| Formula | Symmetry | Case | Theory | Remark | Result |
|---|---|---|---|---|---|
| Ti6NiAl | Pm-3 | +1% biaxial strain in the (001) plane, other dimensions held | optPBE-vdW | - | density of states within about 0.2 eV of the Fermi level 1.468 states/eV per atom; energy relative to the unstrained cell 2.054 meV/atom; mean in-plane stress, positive in tension 2.569 GPa |
| Ru2Pt2PdMn2Ni | C2/m | same cell size and shape as Fe2Pt2PdMn2Ni | r²SCAN | - | density of states within about 0.2 eV of the Fermi level 1.069 states/eV per atom; spin polarisation near the Fermi level 7.94 %; shear modulus (Hill average) 68.94 GPa; Young's modulus (Hill average) 185.5 GPa; largest spin moment on one atom 3.853 μB; Poisson's ratio (Hill average) 0.345 |
| Ti3Fe4Ga | P4/mmm | +1.5% biaxial strain in the (001) plane | GGA-PBEsol | doubtful | density of states within about 0.2 eV of the Fermi level 0.626 states/eV per atom |
| BaIr2B2 | I4/mmm | - | MS-PBEl | - | density of states within about 0.2 eV of the Fermi level 0.250 states/eV per atom |
| FeCo2Pt | P4/mmm | - | r²SCAN | - | density of states within about 0.2 eV of the Fermi level 0.708 states/eV per atom; mean Fermi velocity 4.321 10⁵ m/s; spin polarisation near the Fermi level -63.26 %; largest spin moment on one atom 3.056 μB |
| Pd4Ag5 | Immm | - | HLE17 | - | density of states within about 0.2 eV of the Fermi level 0.249 states/eV per atom |
| EuAg2Si2 | I4/mmm | +0.8% biaxial strain in the (110) plane | GGA-PBEsol | - | density of states within about 0.2 eV of the Fermi level 1.414 states/eV per atom; spin polarisation near the Fermi level 80.38 %; largest spin moment on one atom 6.456 μB; energy relative to the unstrained cell 1.130 meV/atom; mean in-plane stress, positive in tension 1.341 GPa |
| FeRhCu | P4/nmm | same cell size and shape as FeRhPd | GGA-PBEsol | - | density of states within about 0.2 eV of the Fermi level 1.132 states/eV per atom; spin polarisation near the Fermi level -17.37 %; largest spin moment on one atom 2.725 μB; magnetocrystalline anisotropy (positive for an easy axis) 0.021 meV/atom; magnetocrystalline anisotropy per volume (positive for an easy axis) 0.248 MJ/m³; orbital moment of the most magnetic element 0.073 μB |
| FeCo6Ni2 | Immm | - | GAM | - | density of states within about 0.2 eV of the Fermi level 1.170 states/eV per atom; spin polarisation near the Fermi level -75.76 %; largest spin moment on one atom 2.818 μB |
| TbPdAl5 | P4/mmm | - | LDA+U | - | density of states within about 0.2 eV of the Fermi level 0.304 states/eV per atom; spin polarisation near the Fermi level -0.22 %; largest spin moment on one atom 5.962 μB |
| NbMoS2Se2 | R3m | - | r2SCAN+D3(BJ) | - | density of states within about 0.2 eV of the Fermi level 0.465 states/eV per atom |
| Sc2FeCo3 | R-3m | ε_biax = -0.8% in the (0001) plane | GGA-PBEsol | - | density of states within about 0.2 eV of the Fermi level 1.166 states/eV per atom; spin polarisation near the Fermi level -17.20 %; largest spin moment on one atom 1.748 μB; magnetocrystalline anisotropy (positive for an easy axis) -0.061 meV/atom; magnetocrystalline anisotropy per volume (positive for an easy axis) -0.756 MJ/m³; orbital moment of the most magnetic element 0.042 μB |